Simulation summary

When Ta (space group Im3̄m) (relaxed [111] tensile loading at a fixed hydrostatic pressure of −2 GPa, stress and strain measured from equilibrium at that pressure) is calculated with r2SCAN meta-GGA (remark: the structure may change to another form before the highest stress), the enthalpy per atom at 9.4% tensile strain relative to zero strain is 79.6 meV per atom, the enthalpy per atom at 10% tensile strain relative to zero strain is 87.4 meV per atom, the enthalpy per atom at 12.5% tensile strain relative to zero strain is 120.2 meV per atom, the enthalpy per atom at 15% tensile strain relative to zero strain is 158.2 meV per atom and the enthalpy per atom at 17.5% tensile strain relative to zero strain is 202.4 meV per atom.

We ran r2SCAN meta-GGA on Cu (space group Fm-3m) (under a constant hydrostatic tension of 2 GPa, in shear on (111) along [11-2], other stresses relaxed, stress and strain counted from the hydrostatic state) and found that its enthalpy per atom relative to the unsheared state at a shear strain of 1.4% is 0.3 meV per atom, its enthalpy per atom relative to the unsheared state at a shear strain of 3.5% is 1.5 meV per atom, its enthalpy per atom relative to the unsheared state at a shear strain of 7% is 5.3 meV per atom, its enthalpy per atom relative to the unsheared state at a shear strain of 10.5% is 10.5 meV per atom, its enthalpy per atom relative to the unsheared state at a shear strain of 11.4% is 11.9 meV per atom and its enthalpy per atom relative to the unsheared state at a shear strain of 12.2% is 13.2 meV per atom.

When WSi₂ (space group I4/mmm) (C11b crystal held at P = −2 GPa (hydrostatic tension) and sheared along [11̄1] on (110), stress and strain given as increments from the hydrostatic state, all other stress increments relaxed to zero) is calculated with r2SCAN meta-GGA, the enthalpy per atom relative to the unsheared state at a shear strain of 1.4% is 1.7 meV per atom, the enthalpy per atom relative to the unsheared state at a shear strain of 3.5% is 10.4 meV per atom, the enthalpy per atom relative to the unsheared state at a shear strain of 7% is 40.8 meV per atom, the enthalpy per atom relative to the unsheared state at a shear strain of 10.5% is 89.6 meV per atom, the enthalpy per atom relative to the unsheared state at a shear strain of 14% is 153.5 meV per atom and the enthalpy per atom relative to the unsheared state at a shear strain of 17.5% is 228.9 meV per atom.